With r²SCAN on HSE06 geometries, we obtain for an interstitial carbon atom adjacent to an interstitial oxygen atom in c-elemental silicon (charge +1, spin 1/2, about Cs symmetry, nucleus: Si with 4 Si at 2.32 to 2.36 Å, 3.42 Å from the atom with the most spin, mean of 2 alike) (remark: sensitive to the k-mesh; rough, as it's sensitive to the k-mesh; the isotropic part lacks core polarization) an isotropic ²⁹Si hyperfine parameter A$_{iso}$ of -28.2 MHz and an axial component b of the ²⁹Si hyperfine tensor (A∥ = a + 2b) of -5.41 MHz.